Simulation summary

substitutional selenium impurity at the Σ5 (210)[001] symmetric tilt grain boundary in face-centered cubic copper, 0.14 nm² of GB area per Se atom, stretched perpendicular to the GB plane at 0 K, in-plane lattice parameters fixed, bicrystal of 30 sites, 3.6 Å minimum width, GBs 12 Å apart, strain measured from the undoped bicrystal length, tension taken as positive by RPBE (remark: not fully relaxed; a rearranged structure's, as it has already given way in part) → normal stress under 9.75% tensile strain 1.8 GPa, normal stress under 10.5% tensile strain 1.2 GPa, normal stress under 12% tensile strain 2.3 GPa, normal stress under 18% tensile strain 1.6 GPa